Computed values

gaseous P(tBu), name: (tert-butyl)phosphorus
functional: binary-encounter-Bethe (BEB) theory on G0W0 levels//ωB97X-D3(BJ)
remark: this method missed its lab check
peak total electron-impact ionisation cross-section: 15.7 Å²

gaseous GeFI3, name: fluorotriiodogermane
functional: binary-encounter-Bethe (BEB) theory on Hartree-Fock orbitals with an ωB97M-V threshold
remark: this method missed its lab check
peak total electron-impact ionisation cross-section: 17.9 Å²

gaseous SnCl2(OiPr), name: dichloro(isopropoxo)tin
functional: binary-encounter-Bethe (BEB) theory on G0W0 levels//ωB97X-D3(BJ)
remark: this method missed its lab check
peak total electron-impact ionisation cross-section: 20.9 Å²

gaseous Ga(MeCp), name: (methylcyclopentadienyl)gallium
functional: binary-encounter-Bethe (BEB) theory on Hartree-Fock orbitals with an ωB97M-V threshold
remark: this method missed its lab check
peak total electron-impact ionisation cross-section: 16.8 Å²

gaseous PbH2, name: lead dihydride
functional: binary-encounter-Bethe (BEB) theory on Hartree-Fock orbitals with an ωB97M-V threshold
remark: this method missed its lab check; too low, as an outer core shell is left out
peak total electron-impact ionisation cross-section: 5.87 Å²

gaseous RhClBr2, name: dibromochlororhodium
functional: binary-encounter-Bethe (BEB) theory on G0W0 levels//ωB97X-D3(BJ)
remark: not checked against measurements; a ground state's spin is unsure
peak total electron-impact ionisation cross-section: 17.6 Å²
electron energy at which the ionization cross section peaks: 68 eV

gaseous Sb(OEt), name: ethoxoantimony
functional: binary-encounter-Bethe (BEB) theory on Hartree-Fock orbitals with an ωB97M-V threshold
remark: this method missed its lab check
peak total electron-impact ionisation cross-section: 11.3 Å²

gaseous AsHPh, name: hydrido(phenyl)arsenic
functional: binary-encounter-Bethe (BEB) theory on Hartree-Fock orbitals with an ωB97M-V threshold
remark: this method missed its lab check
peak total electron-impact ionisation cross-section: 16.5 Å²

gaseous MoFCl3, name: trichlorofluoromolybdenum
functional: binary-encounter-Bethe (BEB) theory on G0W0 levels//ωB97X-D3(BJ)
remark: not checked against measurements
peak total electron-impact ionisation cross-section: 15.7 Å²
electron energy at which the ionization cross section peaks: 76 eV

gaseous NCl2Br, name: bromodichloroamine
functional: binary-encounter-Bethe (BEB) theory on Hartree-Fock orbitals with an ωB97M-V threshold
remark: this method missed its lab check
peak total electron-impact ionisation cross-section: 11.4 Å²

gaseous ZnEt(NCO), name: ethyl(isocyanato)zinc
functional: binary-encounter-Bethe (BEB) theory on G0W0 levels//ωB97X-D3(BJ)
remark: this method missed its lab check
peak total electron-impact ionisation cross-section: 13.4 Å²

gaseous Zn(iPr)2, name: diisopropylzinc
functional: binary-encounter-Bethe (BEB) theory on Hartree-Fock orbitals with an ωB97M-V threshold
remark: this method missed its lab check
peak total electron-impact ionisation cross-section: 19.4 Å²

gaseous IrO3, name: iridium trioxide
functional: binary-encounter-Bethe (BEB) theory on G0W0 levels//ωB97X-D3(BJ)
remark: not checked against measurements
peak total electron-impact ionisation cross-section: 9.24 Å²
electron energy at which the ionization cross section peaks: 94 eV

gaseous BeCl2, name: beryllium dichloride
functional: binary-encounter-Bethe (BEB) theory on G0W0 levels//ωB97X-D3(BJ)
remark: this method missed its lab check
peak total electron-impact ionisation cross-section: 8.24 Å²

gaseous Ga(NCO)3, name: tris(isocyanato)gallium
functional: binary-encounter-Bethe (BEB) theory on G0W0 levels//ωB97X-D3(BJ)
remark: this method missed its lab check
peak total electron-impact ionisation cross-section: 15.8 Å²

gaseous Nb(SH)4, name: tetrakis(sulfanyl)niobium
functional: binary-encounter-Bethe (BEB) theory on G0W0 levels//ωB97X-D3(BJ)
remark: not checked against measurements
peak total electron-impact ionisation cross-section: 22.7 Å²
electron energy at which the ionization cross section peaks: 60 eV

gaseous RuI2(CO)4, name: tetracarbonyldiiodoruthenium
functional: binary-encounter-Bethe (BEB) theory on G0W0 levels//ωB97X-D3(BJ)
remark: not checked against measurements
peak total electron-impact ionisation cross-section: 27.9 Å²
electron energy at which the ionization cross section peaks: 70 eV

gaseous PMe2(iPr), name: isopropyldimethylphosphine
functional: binary-encounter-Bethe (BEB) theory on Hartree-Fock orbitals with an ωB97M-V threshold
remark: this method missed its lab check
peak total electron-impact ionisation cross-section: 17.6 Å²

gaseous GeClI, name: chloroiodogermylene
functional: binary-encounter-Bethe (BEB) theory on Hartree-Fock orbitals with an ωB97M-V threshold
remark: this method missed its lab check
peak total electron-impact ionisation cross-section: 12.0 Å²

gaseous Mo(MeCp)(CO)2(NO), name: dicarbonyl(methylcyclopentadienyl)(nitrosyl)molybdenum
functional: binary-encounter-Bethe (BEB) theory on G0W0 levels//ωB97X-D3(BJ)
remark: not checked against measurements
peak total electron-impact ionisation cross-section: 29.6 Å²
electron energy at which the ionization cross section peaks: 78 eV

gaseous Ru(CO)5, name: pentacarbonylruthenium
functional: binary-encounter-Bethe (BEB) theory on G0W0 levels//ωB97X-D3(BJ)
remark: not checked against measurements
peak total electron-impact ionisation cross-section: 20.3 Å²
electron energy at which the ionization cross section peaks: 90 eV

gaseous CH2FCF3, name: 1,1,1,2-tetrafluoroethane
functional: binary-encounter-Bethe (BEB) theory on G0W0 levels//ωB97X-D3(BJ)
remark: this method missed its lab check
peak total electron-impact ionisation cross-section: 8.41 Å²

gaseous As(NH2)2, name: diamidoarsenic
functional: binary-encounter-Bethe (BEB) theory on G0W0 levels//ωB97X-D3(BJ)
remark: this method missed its lab check
peak total electron-impact ionisation cross-section: 10.0 Å²

gaseous C6H5F, name: fluorobenzene
functional: binary-encounter-Bethe (BEB) theory on G0W0 levels//ωB97X-D3(BJ)
remark: this method missed its lab check
peak total electron-impact ionisation cross-section: 14.2 Å²

gaseous Ga(OiPr), name: isopropoxogallium
functional: binary-encounter-Bethe (BEB) theory on Hartree-Fock orbitals with an ωB97M-V threshold
remark: this method missed its lab check
peak total electron-impact ionisation cross-section: 12.4 Å²

gaseous P(CF3)2, name: bis(trifluoromethyl)phosphorus
functional: binary-encounter-Bethe (BEB) theory on G0W0 levels//ωB97X-D3(BJ)
remark: this method missed its lab check
peak total electron-impact ionisation cross-section: 12.7 Å²

gaseous GaBrI, name: bromoiodogallium
functional: binary-encounter-Bethe (BEB) theory on G0W0 levels//ωB97X-D3(BJ)
remark: this method missed its lab check
peak total electron-impact ionisation cross-section: 13.1 Å²

gaseous BMe3(NCMe), name: (acetonitrile)trimethylboron
functional: binary-encounter-Bethe (BEB) theory on Hartree-Fock orbitals with an ωB97M-V threshold
remark: this method missed its lab check
peak total electron-impact ionisation cross-section: 17.9 Å²

gaseous Co(CO)2(NO)(NCMe), name: (acetonitrile)dicarbonyl(nitrosyl)cobalt
functional: binary-encounter-Bethe (BEB) theory on G0W0 levels//ωB97X-D3(BJ)
remark: not checked against measurements; spin-contaminated
peak total electron-impact ionisation cross-section: 20.4 Å²
electron energy at which the ionization cross section peaks: 93 eV

gaseous SnCl3(O2CH), name: trichloro(formato)tin
functional: binary-encounter-Bethe (BEB) theory on Hartree-Fock orbitals with an ωB97M-V threshold
remark: this method missed its lab check
peak total electron-impact ionisation cross-section: 15.6 Å²

gaseous SiF3, name: silicon trifluoride
functional: binary-encounter-Bethe (BEB) theory on G0W0 levels//ωB97X-D3(BJ)
remark: this method missed its lab check
peak total electron-impact ionisation cross-section: 5.81 Å²

gaseous SnCl3(OiPr), name: trichloro(isopropoxo)tin
functional: binary-encounter-Bethe (BEB) theory on G0W0 levels//ωB97X-D3(BJ)
remark: this method missed its lab check
peak total electron-impact ionisation cross-section: 23.3 Å²